Al(MeCp) adsorbed on Al/Sc-terminated Al3Sc(111) by rev-vdW-DF2 -> shortest bond from adsorbate Al to surface Al 2.69 Å, longest Al-C bond length within the adsorbate 2.29 Å, longest C-C bond length within the adsorbate 1.50 Å
atomic Al adsorbed on Al-terminated θ-CuAl2(001) precovered with 15.7 Al per nm², 1.46 nm² of surface per periodic cell by rev-vdW-DF2 (remark: the surface itself rearranges) -> shortest bond from adsorbate Al to surface Al 2.66 Å